Simulation summary

formula; case; functional; remark; C_Q (e²qQ/h) of ¹⁷O [MHz]
amorphous form of InGaZnO4; "O atom (bonded to 4 Zn; 2.61 Å from the defect) at an O vacancy holding one H (charge -1; as H on metal; the missing O was bonded to 1 In, 1 Ga and 2 Zn; nearest metals Ga at 1.7 Å, Zn at 2.0 Å, Zn at 2.4 Å, In at 3.1 Å and Ga at 3.2 Å)"; HSE06 on r2SCAN geometries; "such values missed their lab check; a learned potential made the glass; it may ionize in a larger cell; metals trap two of the electrons, and in HSE06 such forms are almost never as stable as charge +1"; 2.58